Calculated properties

formula, symmetry, case, theory, remark, result, expt.
B2 MgAu(110), -, t_film = 6.9 Å, DFT-PBEsol, -, DOS near E_F (about ±0.2 eV) 0.367 states/eV per atom, -
Nb2C, P-3m1, -, PW91, -, DOS near E_F (about ±0.2 eV) 0.464 states/eV per atom, -
InBP2, P3m1, -, PBE+D3(BJ), -, DOS near E_F (about ±0.2 eV) 0.107 states/eV per atom, -
Si2CGe(11-20), R3m, t_film = 8.4 Å, DFT-PBEsol, doubtful, DOS near E_F (about ±0.2 eV) 0.295 states/eV per atom, -
rutile VO2(100), -, t_film = 4.5 Å, DFT-PBEsol, -, DOS near E_F (about ±0.2 eV) 0.393 states/eV per atom; spin polarization around the Fermi energy 97.95 %; largest local spin magnetic moment μ_spin 1.001 μ_B, -
NbWS2Se2, Pm, -, DFT (LDA), -, DOS near E_F (about ±0.2 eV) 0.411 states/eV per atom, -
MnP-type NiSi, Pnma, "(100) surface, 10.4 Å film", vdW-DF-C09, -, DOS near E_F (about ±0.2 eV) 0.391 states/eV per atom, -
MnP-type MoAs, -, -, DFT-r2SCAN, -, DOS near E_F (about ±0.2 eV) 0.549 states/eV per atom, -
GeCo(110), Pm-3m, t_film = 4.1 Å, DFT-PBE, -, DOS near E_F (about ±0.2 eV) 0.998 states/eV per atom; spin polarization around the Fermi energy -45.41 %; largest local spin magnetic moment μ_spin 0.674 μ_B, -
bcc Fe, -, -, DFT-PBE, -, DOS near E_F (about ±0.2 eV) 0.961 states/eV per atom; mean carrier speed at the Fermi energy 3.975 10⁵ m/s; spin polarization around the Fermi energy 47.77 %; largest local spin magnetic moment μ_spin 2.195 μ_B, "ordered moment = 2.2 μB (for Fe, polarized neutron diffraction)"
MnFePdNi, P4mm, "(110) surface, 7.6 Å film", DFT-PBEsol, -, DOS near E_F (about ±0.2 eV) 0.764 states/eV per atom; spin polarization around the Fermi energy -46.80 %; largest local spin magnetic moment μ_spin 3.854 μ_B, -
O'3-NaNiO2, C2/m, "(100) surface, 7.5 Å film", DFT-r2SCAN, doubtful: the cell's symmetry or starting geometry may have kept it from a lower structure, DOS near E_F (about ±0.2 eV) 0.176 states/eV per atom; spin polarization around the Fermi energy -99.98 %, -